DFT results

Calculations on Hf2FeOs [Fm-3m] with DFT (r2SCAN) yield a calculated band gap of 0.00 eV.

With hybrid DFT (HSE06), we obtain for NaBF4 [I-4] a calculated band gap of 9.36 eV.

Calculations on Ca(N3)2 [Fddd] with hybrid DFT (HSE06) yield a calculated band gap of 4.80 eV.

Calculations on Na5TlO3 [P3m1] with hybrid DFT (HSE06) yield a calculated band gap of 2.04 eV.

Calculations on H-LaBO3 with DD-r²SCANH with spin-orbit coupling yield a calculated band gap of 7.74 eV.

Calculations on La(OH)3·H2O [Pm] with r²SCAN+rVV10 yield a calculated band gap of 5.09 eV.

With hybrid DFT (HSE06), we obtain for AgCu2PS4 [Pmn21] a calculated band gap of 2.43 eV.

With DFT (r2SCAN), we obtain for AuCu3-type YTl3 [Pm-3m] a calculated band gap of 0.00 eV. Experimentally, it has a band gap of 0 eV (L1_2, a metal, no gap).